| Compound | Space group | Theory | Result |
|---|---|---|---|
| LaY(AsO4)2 | I-4, no. 82 | DFT (r2SCAN) | distance between the nearest arsenic and oxygen atoms 1.70 Å; distance between the nearest yttrium and oxygen atoms 2.38 Å; distance between the nearest lanthanum and oxygen atoms 2.47 Å |
| Mn2RuZnN | P4/mmm, no. 123 | DFT (r2SCAN) | distance between the nearest manganese and nitrogen atoms 1.95 Å; distance between the nearest ruthenium and nitrogen atoms 2.02 Å; distance between the nearest ruthenium and zinc atoms 2.75 Å |
| BaZn2GaGe | I4mm, no. 107 | DFT (r2SCAN) | distance between the nearest zinc and gallium atoms 2.61 Å; distance between the nearest gallium and germanium atoms 2.64 Å; distance between the nearest barium and germanium atoms 3.42 Å |
| PdRh5Te8 | F-43m | DFT (r2SCAN) | distance between the nearest rhodium and tellurium atoms 2.54 Å; distance between the nearest palladium and tellurium atoms 2.60 Å |
| Ti4BiSb | Cmmm, no. 65 | DFT (r2SCAN) | first-neighbor distance r(Ti–Ti) 2.90 Å; distance between the nearest titanium and bismuth atoms 2.92 Å; distance between the nearest titanium and antimony atoms 2.92 Å |
| Ni9Ge2Si | P4/mmm, no. 123 | DFT (r2SCAN) | first-neighbor distance r(Ni–Ni) 2.44 Å; distance between the nearest nickel and silicon atoms 2.44 Å; distance between the nearest nickel and germanium atoms 2.48 Å |
| Hf5PdSn3 | P63/mcm | DFT (r2SCAN) | distance between the nearest hafnium and palladium atoms 2.76 Å; first-neighbor distance r(Hf–Hf) 2.90 Å; distance between the nearest hafnium and tin atoms 2.95 Å |
| K2PdBi2 | Cmcm | r2SCAN+rVV10 | distance between the nearest palladium and bismuth atoms 2.74 Å; distance between the nearest potassium and palladium atoms 3.21 Å; distance between the nearest potassium and bismuth atoms 3.54 Å |
| UCl3·7H2O | P-1 | r2SCAN+rVV10 | distance between the nearest oxygen and hydrogen atoms 0.97 Å; distance between the nearest hydrogen and chlorine atoms 2.03 Å; distance between the nearest uranium and oxygen atoms 2.51 Å |
| W2Fe5AlB2 | P4/mbm, no. 127 | DFT (r2SCAN) | distance between the nearest iron and boron atoms 2.02 Å; distance between the nearest iron and aluminum atoms 2.42 Å; distance between the nearest tungsten and boron atoms 2.44 Å |
| Na3MnSiO4(CO3) | P21/m, no. 11 | r2SCAN+U | distance between the nearest carbon and oxygen atoms 1.27 Å; distance between the nearest silicon and oxygen atoms 1.60 Å; distance between the nearest manganese and oxygen atoms 1.88 Å; distance between the nearest sodium and oxygen atoms 2.21 Å |
| YbAg3Al2 | Cmmm, no. 65 | DFT (r2SCAN) | first-neighbor distance r(Al–Al) 2.68 Å; distance between the nearest silver and aluminum atoms 2.71 Å; distance between the nearest ytterbium and silver atoms 3.08 Å |
| Zr2TiNi4Sb4 | Pm | DFT (r2SCAN) | distance between the nearest nickel and antimony atoms 2.48 Å; distance between the nearest zirconium and nickel atoms 2.71 Å; distance between the nearest titanium and antimony atoms 2.74 Å |
| RhPdZnSn | I-4m2, no. 119 | DFT (r2SCAN) | distance between the nearest palladium and zinc atoms 2.73 Å; distance between the nearest rhodium and tin atoms 2.73 Å; distance between the nearest rhodium and zinc atoms 2.73 Å |
| CaEuAu2Bi2 | P3m1, no. 156 | r2SCAN+rVV10 | distance between the nearest gold and bismuth atoms 2.86 Å; distance between the nearest calcium and gold atoms 3.10 Å; distance between the nearest europium and gold atoms 3.18 Å |
| BaLaCuCmO5 | Cmmm, no. 65 | r2SCAN+U | distance between the nearest copper and oxygen atoms 1.93 Å; shortest Cm–O bond length 2.32 Å; distance between the nearest lanthanum and oxygen atoms 2.36 Å; distance between the nearest barium and oxygen atoms 2.92 Å |